Computed values

aniline adsorbed on fluorinated MgO(111), with 13.1 bridging F per nm², undissociated, 1.09 molecules/nm² | RPBE-D3//r²SCAN+rVV10 (remark: not checked against measurements) | energy of adsorption, negative when adsorption is favorable: -0.55 eV
beta-Ga2O3, complex formed by a Ga-site vacancy and substitutional F on the O site (VGa–FO), CN(Ga site) = 4 O at 1.84 Å on average, CN(O site) = 3 Ga at 1.91 Å on average, total moment 2 μ_B in the 0 charge state and 1 μ_B in the -1 charge state | HISS (remark: from an extrapolated curve; such barriers missed their lab check, and real ones can be far lower) | height of the crossing point above the initial-state minimum in the configuration coordinate diagram, electron capture at q = 0: 0.57 eV
a-Ga-Zn-O (cation ratio Ga:Zn = 5:1), Ga atom (bonded to 5 O; 3.18 Å from the defect) at an O vacancy (charge 0; the missing O was bonded to 2 Ga and 1 Zn; nearest metals Ga at 1.4 Å, Ga at 1.6 Å, Zn at 2.3 Å, Ga at 2.8 Å and Ga at 3.2 Å) | HSE06 on r²SCAN geometries (remark: such values missed their lab check; a learned potential made the glass) | gallium-71 quadrupolar coupling C_Q: -11.9 MHz
surface-hydroxylated m-HfO2(-111) (2.3 OH_t and 2.3 OH_br per nm²), Zn atom (bonded to 2 O of the surface) of the adsorbed product of the step O-H* + O-ZnEt* → (O)2Zn* + C2H6 (earlier: ZnEt2 binds at O-H and loses Et as C2H6), areal coverage of 0.76 per square nanometer | r²SCAN ΔSCF on r²SCAN+rVV10 geometries (remark: not checked against measurements; the product may have lower forms) | Zn 2p3/2 CLS relative to Zn with 2 C neighbors in gaseous Zn(C2H5)2: -0.43 eV | initial-state part of the Zn 2p3/2 shift (relative to Zn bonded to 2 C in gaseous ZnEt2): 0.73 eV | final-state (screening) part of the Zn 2p3/2 shift (relative to Zn bonded to 2 C in gaseous ZnEt2): -1.16 eV
zinc-blende InP (#216), substitutional Pt on the In site (PtIn), minimum-energy configuration at every charge state | DD-r²SCAN (remark: the spin is unsure) | defect relaxation volume for q = 0: -13.2 Å³ | slope of the defect formation energy versus biaxial strain in the (001) plane (tensile positive) for charge state 0: 53 meV/% | strain derivative of the defect formation energy under uniaxial tension along [110], charge state 0: 26 meV/%
amorphous In-Ga-Zn oxide (In:Ga:Zn = 1:3:2), O atom (bonded to 1 In and 2 Ga at 1.84 to 2.15 Å), defect-free, quenched sample 6 | r²SCAN (remark: such values missed their lab check; a learned potential made the glass) | electric quadrupole coupling constant C_Q of the O-17 nucleus: 5.44 MHz | η (EFG): 0.25
a-In-Zn-O (cation ratio In:Zn = 1:1), O atom (bonded to 1 In and 2 Zn; 3.12 Å from the defect) at an O vacancy holding one H (charge -1; as H on metal; the missing O was bonded to 1 In and 2 Zn; nearest metals Zn at 1.8 Å, In at 2.4 Å, Zn at 2.4 Å, In at 3.4 Å and Zn at 3.7 Å) | HSE06 on r²SCAN geometries (remark: such values missed their lab check; a learned potential made the glass; it may ionize in a larger cell; metals trap two of the electrons, and in HSE06 such forms are almost never as stable as charge +1) | electric quadrupole coupling constant C_Q of the O-17 nucleus: -3.55 MHz
AlOs (#221), P trapped at a vacancy of Os, 7 Os and 4 Al neighbouring P, after migration of one Al from its own sublattice to that of Os, energy to create the vacancy included, P supplied by P2 gas, Os removed to a pure Os reservoir | RPBE on rescaled r²SCAN geometries (remark: not checked against measurements) | dissolution energy neglecting zero-point vibrations: -0.24 eV | heat of solution with the ZPE correction calculated in r2SCAN: -0.22 eV